- Al1 Si1 Sr1 in P-6m2: r2SCAN density of states within about 0.4 eV of the Fermi level 0.366 states/eV per atom
- CsCl-type ruthenium monosilicide: optB88-vdW (remark: doubtful) density of states within about 0.2 eV of the Fermi level 0.134 states/eV per atom
- Bi1 Sb1 Se1 Te2 in C2/m, sheet, 2 layers thick: HSE06 ionization potential 5.11 eV
- S1 Sb6 Se4 Te4, sheet: PBEsol+D3 (remark: doubtful) ionization potential 5.26 eV
- indium(III) arsenide, neutral indium self-interstitial (In_i), 32-atom supercell: PBE largest shift of a host atom 0.134 Å
- NiAs-type SnCu(10-10) surface, 7.1 Å thick film: PBEsol (remark: doubtful) density of states within about 0.2 eV of the Fermi level 0.491 states/eV per atom
- Br1 Cl1 O1 V1 in Imm2, sheet, 2 layers thick: PBE+D3(BJ) density of states within about 0.2 eV of the Fermi level 0.346 states/eV per atom, spin polarisation near the Fermi level 99.96 %, largest spin moment on one atom 1.075 μB
- Bi1 In1 Ni1 Zn1 in P3m1: PBEsol lattice constant a 4.276 Å, lattice constant c 5.015 Å, density 9.365 g/cm³, mean distance to the nearest neighbour 2.562 Å, shortest distance between two atoms 2.436 Å
- Cd1 Hg1 Te3 Zn1, (010) film, approximately 9 Å in thickness, {100}-oriented in the parent tetragonal frame, selenium in place of the outermost tellurium: HSE06@PBE theoretical band gap 1.42 eV
- Ge2 Sb1 Sc1 Te5 in P3m1, neutral tellurium-on-germanium antisite defect (Te_Ge) (site 1 of 2), 36-atom simulation cell, with respect to the elemental phases: SevenNet-l3i5 (machine-learned potential) (remark: doubtful: it includes the strain energy of another functional's geometry) defect formation energy 0.73 eV
- ordered Li2Si0.5Ge1.5O5 in P1: LAK (remark: doubtful: it includes the strain energy of another functional's geometry) energy of mixing from Li2Si2O5 and Li2Ge2O5 in the Ccc2 structure 4.228 meV/atom
- zirconium mononitride in P63/mmc, neutral nitrogen self-interstitial (N_i), Zr-rich environment, 36 atoms per supercell: r2SCAN (remark: doubtful: it includes the strain energy of another functional's geometry) defect formation energy 7.06 eV
- C3 Li1 N3 Na2 O3 in Cm: PW91 mean electron mass 0.67 electron masses
- silicon carbide in I-4m2, +1% biaxial strain in the (001) plane: mBJ theoretical widest gap near the Fermi level 2.155 eV, theoretical gap between filled and empty levels 2.155 eV [observed: unstrained SiC (6H, P63mc): band gap 3.03 eV (300 K)]
- Ag1 Au3 Cd4 Sb4 in P-43m: PBE (remark: doubtful: the cell and its end members may not have kept one structure) energy of mixing from AuCdSb and AgCdSb in the F-43m structure 2.274 meV/atom
- C1 Hf5 N5 Ta1 in P3m1, neutral carbon self-interstitial (C_i), 36-atom simulation cell, with respect to the elemental phases: r2SCAN (remark: doubtful) defect formation energy 3.37 eV